{"formula": "AgAlSe2(101) (I-42d) deposited on CuAlTe2(110) (I-42d)", "xc": "r2SCAN+rVV10 with HSE06 band edges", "VBO (AgAlSe2 relative to CuAlTe2) [eV]": -0.764, "CBO (AgAlSe2 relative to CuAlTe2) [eV]": -0.563}
{"formula": "LiBr(110) (Fm-3m) deposited on InSe(0001) (P6_3/mmc)", "xc": "r2SCAN+rVV10 with HSE06 band edges", "VBO (LiBr relative to InSe) [eV]": -1.54, "CBO (LiBr relative to InSe) [eV]": 3.48}
{"formula": "LiCl(100) (Fm-3m) deposited on C(100) (Fd-3m)", "xc": "r2SCAN+rVV10 with HSE06 band edges", "VBO (LiCl relative to C) [eV]": -1.57, "CBO (LiCl relative to C) [eV]": 1.02}
{"formula": "Fm-3m NaI(100) on I-4 BAsO4(100)", "xc": "r2SCAN+rVV10 with HSE06 band edges", "VBO (NaI relative to BAsO4) [eV]": 5.59, "CBO (NaI relative to BAsO4) [eV]": 3.31}
{"formula": "R-3m Cs2O(0001) on F-43m BeSe(110)", "xc": "r2SCAN+rVV10 with HSE06 band edges", "VBO (Cs2O relative to BeSe) [eV]": 2.48, "CBO (Cs2O relative to BeSe) [eV]": 1.42}
{"formula": "CuI(100) (F-43m) deposited on CdP2(100) (Pna2_1)", "xc": "r2SCAN+rVV10 with HSE06 band edges", "VBO (CuI relative to CdP2) [eV]": 0.166, "CBO (CuI relative to CdP2) [eV]": 0.604}
{"formula": "Fm-3m RbBr(100) on I4/mmm Sr4P2O(001)", "xc": "r2SCAN+rVV10 with HSE06 band edges", "VBO (RbBr relative to Sr4P2O) [eV]": -3.19, "CBO (RbBr relative to Sr4P2O) [eV]": 0.270}
{"formula": "LaCuOS(001) (P4/nmm) deposited on SrBi2Ta2O9(100) (Cmc2_1)", "xc": "r2SCAN+rVV10 with HSE06 band edges", "VBO (LaCuOS relative to SrBi2Ta2O9) [eV]": 2.53, "CBO (LaCuOS relative to SrBi2Ta2O9) [eV]": 1.65}
{"formula": "HfS2(0001) (P-3m1) deposited on InGaP2(100) (P-4m2) [zincblende (110)]", "xc": "r2SCAN+rVV10 with HSE06 band edges", "VBO (HfS2 relative to InGaP2) [eV]": -1.29, "CBO (HfS2 relative to InGaP2) [eV]": -1.22}
{"formula": "P-3m1 La2O3(01-11) on Fd-3m Ge(111), fit 2", "xc": "r2SCAN+rVV10 with HSE06 band edges", "VBO (La2O3 relative to Ge) [eV]": -3.44, "CBO (La2O3 relative to Ge) [eV]": 1.17}
{"formula": "NaCl(100) (Fm-3m) deposited on NaErS2(10-14) (R-3m)", "xc": "r2SCAN+rVV10 with HSE06 band edges", "remark": "4f levels left out", "VBO (NaCl relative to NaErS2) [eV]": -2.58, "CBO (NaCl relative to NaErS2) [eV]": 0.962}
{"formula": "SrF2(110) (Fm-3m) deposited on CoCr2O4(110) (Fd-3m)", "xc": "r2SCAN+rVV10 with HSE06 band edges", "VBO (SrF2 relative to CoCr2O4) [eV]": -3.60, "CBO (SrF2 relative to CoCr2O4) [eV]": 1.62}